{"compound": "BeCoSiO4", "space_group": "I2_12_12_1", "method": "r²SCAN", "density [g/cm³]": 3.99, "energy above competing phases [meV/atom]": 98, "cohesive energy [eV/atom]": 5.90}
{"compound": "Cs3CrMoF9", "space_group": "R3m", "method": "GGA-PBE", "density [g/cm³]": 4.17, "energy above competing phases [meV/atom]": 35, "cohesive energy [eV/atom]": 4.31}
{"compound": "LaCoSi", "space_group": "P4/nmm", "method": "GGA-PBEsol", "density [g/cm³]": 6.55, "states at Fermi level [per eV per atom]": 0.44}
{"compound": "MnVO(AsO4)", "space_group": "C2/c", "method": "r²SCAN", "density [g/cm³]": 4.49, "energy above competing phases [meV/atom]": 122, "cohesive energy [eV/atom]": 5.06}
{"compound": "MgCd2S3", "space_group": "Imm2", "method": "r2SCAN+rVV10", "density [g/cm³]": 3.96, "energy above competing phases [meV/atom]": 21, "cohesive energy [eV/atom]": 3.35}
{"compound": "KNiH3", "space_group": "Pm-3m", "method": "r²SCAN", "density [g/cm³]": 3.43, "energy above competing phases [meV/atom]": 145, "cohesive energy [eV/atom]": 2.61}
{"compound": "wolframite-type ScTaO4", "method": "r²SCAN", "density [g/cm³]": 6.89, "energy above competing phases [meV/atom]": -71, "cohesive energy [eV/atom]": 7.37}
{"compound": "LaNi2P2", "space_group": "P4/nmm", "method": "r²SCAN", "density [g/cm³]": 6.85, "energy above competing phases [meV/atom]": 9, "cohesive energy [eV/atom]": 5.07, "states at Fermi level [per eV per atom]": 0.41}
{"compound": "ScPtGa", "space_group": "Pnma", "method": "r²SCAN", "density [g/cm³]": 9.94, "energy above competing phases [meV/atom]": -67, "cohesive energy [eV/atom]": 5.33, "states at Fermi level [per eV per atom]": 0.43}
{"compound": "LiMgCuGe", "space_group": "F-43m", "method": "GGA-PBE", "density [g/cm³]": 4.68, "cohesive energy [eV/atom]": 2.81, "states at Fermi level [per eV per atom]": 0.15}
{"compound": "KLi2VS4", "space_group": "I-42m", "method": "r2SCAN+rVV10", "density [g/cm³]": 2.19, "energy above competing phases [meV/atom]": 30, "cohesive energy [eV/atom]": 3.95}
{"compound": "NaNbF6", "space_group": "Fm-3m", "method": "r2SCAN+U", "density [g/cm³]": 2.62, "energy above competing phases [meV/atom]": -60}
{"compound": "NaSrAs", "space_group": "P4/nmm", "method": "GGA-PBE", "density [g/cm³]": 3.68, "energy above competing phases [meV/atom]": 24, "cohesive energy [eV/atom]": 2.74}
{"compound": "SrZnSn", "space_group": "P6_3/mmc", "method": "r²SCAN", "density [g/cm³]": 5.33, "energy above competing phases [meV/atom]": -50, "cohesive energy [eV/atom]": 2.80, "states at Fermi level [per eV per atom]": 0.13}
{"compound": "BaIr", "space_group": "Pm-3m", "method": "GGA-PBE", "density [g/cm³]": 10.20, "energy above competing phases [meV/atom]": 483, "cohesive energy [eV/atom]": 4.18, "states at Fermi level [per eV per atom]": 1.01}
{"compound": "TlVCl3", "space_group": "P6_3/mmc", "method": "r2SCAN+rVV10", "density [g/cm³]": 5.00, "energy above competing phases [meV/atom]": -27, "cohesive energy [eV/atom]": 3.82}
{"compound": "Na2NiO2", "space_group": "Cmc2_1", "method": "r²SCAN", "density [g/cm³]": 3.90, "energy above competing phases [meV/atom]": -39, "cohesive energy [eV/atom]": 3.88}
{"compound": "InIBr2", "space_group": "C2/m", "method": "optB86b-vdW", "density [g/cm³]": 4.19, "energy above competing phases [meV/atom]": 78}
{"compound": "UFeCoSi2", "space_group": "P4/nmm", "system": "spin polarisation off", "method": "r²SCAN", "density [g/cm³]": 9.63, "cohesive energy [eV/atom]": 5.25, "states at Fermi level [per eV per atom]": 1.011}
{"compound": "HoErN2", "space_group": "R-3m", "method": "r2SCAN+rVV10", "density [g/cm³]": 10.64, "energy above competing phases [meV/atom]": 0}
{"compound": "alpha-KO2", "space_group": "I4/mmm", "method": "GGA-PBE", "density [g/cm³]": 2.22, "energy above competing phases [meV/atom]": -54, "cohesive energy [eV/atom]": 3.24, "states at Fermi level [per eV per atom]": 0.86, "experiment": "density 2.16 g/cm³ (tetragonal)"}
{"compound": "Li2MgSn", "space_group": "F-43m", "method": "r²SCAN", "density [g/cm³]": 3.36, "energy above competing phases [meV/atom]": -3, "cohesive energy [eV/atom]": 2.43}
{"compound": "KSrRu2O6", "space_group": "I4/mmm", "method": "r²SCAN", "density [g/cm³]": 5.86, "energy above competing phases [meV/atom]": 14, "cohesive energy [eV/atom]": 4.95, "states at Fermi level [per eV per atom]": 0.14}
{"compound": "BaMg2CdPb2", "space_group": "Amm2", "method": "r²SCAN", "density [g/cm³]": 6.30, "energy above competing phases [meV/atom]": 62, "cohesive energy [eV/atom]": 2.40, "states at Fermi level [per eV per atom]": 0.201}
{"compound": "YMn3O6", "space_group": "C2/m", "method": "r2SCAN+U+rVV10", "density [g/cm³]": 4.65}
{"compound": "K2B6H6", "space_group": "Fm-3m", "method": "r²SCAN", "density [g/cm³]": 1.46, "energy above competing phases [meV/atom]": 33, "cohesive energy [eV/atom]": 4.13}
{"compound": "KLiTe", "space_group": "P6_3/mmc", "method": "GGA-PBE", "density [g/cm³]": 3.02, "energy above competing phases [meV/atom]": 41, "cohesive energy [eV/atom]": 2.68}
{"compound": "Tl2HgSb2Te5", "space_group": "R3m", "method": "r2SCAN+rVV10", "density [g/cm³]": 7.31, "energy above competing phases [meV/atom]": 26, "cohesive energy [eV/atom]": 2.56}
{"compound": "Sr2Rh3Ga", "space_group": "P6_3/mmc", "method": "r²SCAN", "density [g/cm³]": 7.95, "cohesive energy [eV/atom]": 4.22, "states at Fermi level [per eV per atom]": 0.40}
{"compound": "Y2Cu3Zn14", "space_group": "R-3m", "system": "spin polarisation off", "method": "r²SCAN", "density [g/cm³]": 7.48, "cohesive energy [eV/atom]": 2.43, "states at Fermi level [per eV per atom]": 0.34}
{"compound": "FeThI5Br", "space_group": "P1", "method": "r2SCAN+U+rVV10", "density [g/cm³]": 5.50, "energy above competing phases [meV/atom]": 84}
{"compound": "Li9Sm3Zn4", "space_group": "P4/mmm", "method": "GGA-PBEsol", "density [g/cm³]": 3.92, "states at Fermi level [per eV per atom]": 0.66}